Calculated properties

FeAl2TeO8 [#65] / r²SCAN + SOC / orbital moments (spins along c, Fe) 0.014 μB / orbital moments (spins along [0.01 1 0], Fe) 0.006 μB
monoclinic Ba2MgSi2O7, vacant oxygen site, 8f site at (0.2, 0.16, 0.77) / DD-RSH-CAM / transition level above valence band (+2/0) 4.90 eV / transition level below conduction band (+2/0) 3.56 eV / transition level below conduction band (0/-1) 0.22 eV / transition level below conduction band (-1/-2) 0.19 eV
AgMnO4 [#14], molybdenum-on-manganese substitution, chemical potentials set by the host's decomposition products / r²SCAN with HSE06 band edges / formation energy with Fermi level in mid gap 0.29 eV
Ca6SiN2 [#12] / r²SCAN+rVV10 / energy above hull 81 meV/atom / cohesive energy 3.80 eV/atom / density 2.17 g/cm³
Gd3Ga5O12 garnet, 600 K / r²SCAN / frequency below which heat is carried (50%) 45 cm-1 / frequency below which heat is carried (90%) 90 cm-1
La2CuAu [#11], 197Au Mössbauer spectrum / r²SCAN / quadrupole splitting (Au) 2.33 mm/s / field gradient Vzz (Au) 21.9 ×10²¹ V/m² / field gradient's asymmetry (Au) 0.01
Rb2TcS3 [#12] / r²SCAN+rVV10 / volume 29.9 Å³/atom
CaBi2HfO6 [R3], Ca on Bi's site, site 3a at 0 0 0.22, in the growth that favours it most / r²SCAN with HSE06 band edges / formation energy with Fermi level in mid gap -0.53 eV
RbBaFe2Br8 [#2] / HSE06 / calculated band gap 0.54 eV
LaSc2Zr [#160] / r²SCAN / electrons outside the atoms per formula unit 0.07
Ti3Mn2Al3 [#71] / r²SCAN + SOC / orbital moments (spins along b, Mn) 0.009 μB / orbital moments (spins along a, Mn) 0.010 μB
Fe5Rh2Pt5 [#12] / r²SCAN + SOC / orbital moments (spins along [0.98 0 1], Rh) 0.036 μB / orbital moments (spins along [1 0 −3], Rh) 0.035 μB
Lu2O2(O2) [#12], free holes / HSE06 + SOC / Seebeck coefficient at 900 K (doping 1e+18 per cm³) 820 μV/K / Seebeck coefficient at 900 K (doping 1e+19 per cm³) 622 μV/K / Seebeck coefficient at 900 K (doping 1e+20 per cm³) 424 μV/K / Seebeck coefficient at 900 K (doping 1e+21 per cm³) 238 μV/K
Ir4Zn2InSn [P4/mmm], 193Ir Mössbauer spectrum / r²SCAN / quadrupole splitting (Ir) -0.35 mm/s / field gradient Vzz (Ir) -2.10 ×10²¹ V/m² / field gradient's asymmetry (Ir) 0.77
Sr2Bi2O2S3 [#12], sulfur-on-oxygen antisite, Δμ at the growth limit of lowest defect ΔHf / r²SCAN with HSE06 band edges (remark: further charges may be stable) / formation energy with Fermi level at valence band top (charge 0) 1.32 eV
NbAs(001) [I41md]/GeAsSe(001) [Pnna] junction / r²SCAN+rVV10 (remark: this method failed a lab check: work of separation) / work of separation 0.43 J/m²